formula; space group; case; method; result
Cs5HBr4; I4/mmm; (110) surface, 10.7 Å film; HISS+SOC; conduction band minimum below the vacuum level 0.9 eV
TiVW4N6; Pm, #6; neutral C interstitial defect (C_i), supercell size: 24 atoms; r2SCAN+SOC; electronic density of states near the Fermi level (within about 0.4 eV) 0.356 states/eV per atom
(10-10) Au3Bi5Sb surface; P31m, #157; film 5.9 angstroms in thickness; DFT-PBEsol; electronic density of states near the Fermi level (within about 0.2 eV) 0.502 states/eV per atom
spinel GeCu2O4; I4_1/amd, #141; P-on-O substitution (P_O), 1 out of 16; DFT (r2SCAN); "cell length a 5.619 Å; c-axis length 10.17 Å; average nearest-neighbor distance at the 3-coordinate dopant site 2.188 Å; per-atom volume change ΔV/V_0 5.808 %"